{"compound": "rock salt TaC", "space_group": "Fm-3m", "method": "r²SCAN", "N(EF) [states/eV per atom]": 0.308, "average vF [10⁵ m/s]": 10.25}
{"compound": "Ir2Pt2GeSi3", "space_group": "Pm", "system": "[100] axis strained uniaxially by +2%", "method": "r²SCAN", "maximum distance from Ir to its first-shell neighbors [Å]": 3.063, "average lateral strain [%]": -0.535}
{"compound": "Nb2Se8I", "space_group": "I422", "method": "PBEsol", "calculated bandgap [eV]": 0.0}
{"compound": "Hf2SSe3", "system": "ultrathin sheet", "method": "PBEsol", "ionization potential [eV]": 5.6}
{"compound": "Nb2WCrN2", "space_group": "P4mm", "method": "PBEsol", "average DOS within approximately ±0.2 eV of the Fermi level [states/eV per atom]": 0.316}
{"compound": "Ni2CuZn3", "space_group": "P4/mmm", "system": "under biaxial strain of -1% in the (110) plane", "method": "PET-OMat-S (machine-learned potential)", "cell volume per atom [Å³/atom]": 12}
{"compound": "B3Al2As5", "space_group": "C2", "method": "PBE", "avg. 1NN shell distance (As site) [Å]": 2.133}
{"compound": "SrAl2Si2", "space_group": "P-3m1", "system": "at 6 GPa", "method": "PBE", "calculated bandgap [eV]": 0.0}
{"compound": "Al2AsSb", "space_group": "P-4m2", "method": "PBEsol", "lattice parameter a [Å]": 4.183, "c-axis length [Å]": 5.917, "D_calc [g/cm^3]": 4.020, "avg. NN distance rNN [Å]": 2.531}
{"compound": "LiCaAlF6", "space_group": "P-31c", "method": "PBE0@PBE", "calculated bandgap [eV]": 10.7, "lab value": "optical gap = 10.7 eV (optical absorption edge)"}
{"compound": "Ag2CuAl2", "space_group": "R3m", "method": "PBEsol", "lattice parameter a [Å]": 2.851, "c-axis length [Å]": 32.62, "D_calc [g/cm^3]": 7.230, "avg. NN distance rNN [Å]": 2.639}
{"compound": "InGa3Al2P2As4", "space_group": "P1", "system": "P1 ordering, 36% unlike pairs", "method": "PBEsol", "D_calc [g/cm^3]": 4.514, "avg. NN distance rNN [Å]": 2.410, "lattice parameter a [Å]": 6.928, "length of lattice vector b [Å]": 8.014, "c-axis length [Å]": 10.59}